When Mg4PAsI2 [P2/m] is calculated with PBEsol, the volume is 23.8 Å³/atom.
We ran rVV10 on Rh<sub>6</sub>Cu<sub>3</sub>SnSi<sub>2</sub> [Immm, #71] and found that its calculated band gap is 0.00 eV.
When FeRh2In [R-3m] is calculated with SevenNet-0 (machine-learned potential) (remark: not the ground state), the volume is 15.3 Å³/atom.
We ran PBEsol on Pt3Al [Pm-3m] (-2.25% uniaxial strain along [111]) (remark: without LO-TO splitting) and found that its top optical phonon is 241 cm-1.
When CdLa3O [Pm-3m] (+2% uniaxial strain along [110], other dimensions held) is calculated with PBEsol (remark: without LO-TO splitting), the top optical phonon is 354 cm-1.
We ran r2SCAN on ZnBr<sub>3</sub> [C2, #5] and found that its hole mass (harmonic mean over directions) is 2.013 m_e, its shear modulus (Hill average) is 4.74 GPa, its Young's modulus (Hill average) is 11.46 GPa, its Poisson's ratio (Hill average) is 0.209 and its longitudinal speed of sound in a polycrystal is 1.837 km/s.
When Cd<sub>2</sub>Zr<sub>2</sub>Zn [I4/mmm, #139] (using the Mg<sub>2</sub>Zr<sub>2</sub>Zn cell parameters) is calculated with HSE06, the calculated band gap is 0.00 eV.
We ran HSE06 on SiSn<sub>3</sub>O<sub>8</sub> [C2/m, #12] and found that its calculated smallest direct gap is 3.198 eV.
We ran PBEsol on MgLu<sub>2</sub>Zn [Fm-3m, #225] and found that its phonon-limited resistivity at 300 K is 46.6 μΩ cm.
When ScHf<sub>4</sub>Ti [Amm2, #38] (under biaxial strain of +2.4% in the (100) plane, other dimensions fixed) is calculated with PBEsol, the density of states within about 0.2 eV of the Fermi level is 0.775 states/eV per atom, the energy relative to the unstrained cell is 17.10 meV/atom and the mean in-plane stress, positive in tension is 5.181 GPa.
We ran r2SCAN on AgAu<sub>5</sub>Zn<sub>2</sub> [I4/mmm, #139] and found that its energy of formation is -0.12 eV/atom.
We ran PBEsol on LuInNb<sub>2</sub>O<sub>8</sub> [Cm, #8] and found that its static permittivity is 24.8.